Computed values

[r2SCAN+U] Ruddlesden–Popper Sr2FeO3F: average Bader volume of Sr = 16.5 Å^3, average Bader volume of Fe = 7.8 Å^3, average Bader volume of O = 13.7 Å^3, average Bader volume of F = 16.3 Å^3
[r2SCAN shifted to the HSE06 gap] Sr2CuO2F2 (space group I4/mmm): long-wavelength refractive index = 1.99, electronic contribution to the dielectric constant = 3.98, n(589 nm) = 2.16, long-wavelength Δn = 0.483, Δn at 589 nm = 0.698, direct absorption onset at α = 1 μm⁻¹ = 3.25 eV
[r2SCAN meta-GGA] YAgSi (space group P2_1/m): (ρλ)_max (worst transport axis) = 242 ×10⁻¹⁶ Ω m²
[r2SCAN+U+rVV10 shifted to the HSE06 gap] CsTlV2Br8 (space group R-3): direct absorption onset at α = 1 μm⁻¹ = 3.02 eV, calculated absorption edge offset above E_g = 0.04 eV, direct absorption onset at α = 10 μm⁻¹ = 3.09 eV, direct optical absorption coefficient α at λ = 589 nm = 0.00 per μm, ideal solar cell efficiency for a 0.5 μm thick absorber with direct absorption only = 3.8 %
[r2SCAN meta-GGA] LiNdBe2H8 (space group P-3): volume = 9.4 A^3/atom
[r2SCAN meta-GGA] TaRuRhIr (space group Pmmm): average QTAIM charge of Ta = 1.61 e, average QTAIM charge of Ru = -0.26 e, average QTAIM charge of Rh = -0.49 e, average QTAIM charge of Ir = -0.87 e
[r2SCAN meta-GGA] MgPdPtGa (space group F-43m): Pd 4d partial density of states at the Fermi level per eV per Pd atom = 0.29, Pt 5d partial density of states at the Fermi level per eV per Pt atom = 0.33, Ga 4s partial density of states at the Fermi level per eV per Ga atom = 0.085, Ga 4p partial density of states at the Fermi level per eV per Ga atom = 0.48
[r2SCAN+U] Y2CuFeO6 (space group P2_1/c): bulk elastic modulus = 190 GPa
[r2SCAN+rVV10 shifted to the HSE06 gap] NaAgMnTe2 (space group P3m1): long-wavelength refractive index = 2.64, electronic contribution to the dielectric constant = 6.99, n(589 nm) = 2.99, long-wavelength Δn = 0.028, Δn at 589 nm = 0.114, direct absorption onset at α = 1 μm⁻¹ = 1.91 eV
[r2SCAN meta-GGA] Sc4IrPt3 (space group Pmmm): density of states at the Fermi level with spin-orbit coupling = 0.51 per eV per atom, cohesive energy with SOC = 5.96 eV/atom
[r2SCAN meta-GGA] Ba3Ir4Ge16 (space group I4/mmm): 400–700 nm absorption cross section per volume of a sphere in water in the small-particle limit = 14 μm²/μm³, 700–1350 nm absorption cross section per volume of a sphere in water in the small-particle limit = 6.2 μm²/μm³
[r2SCAN meta-GGA] Pt2InS3 (space group P-3m1): average QTAIM charge of Pt = 0.17 e, average QTAIM charge of In = 0.91 e, average QTAIM charge of S = -0.42 e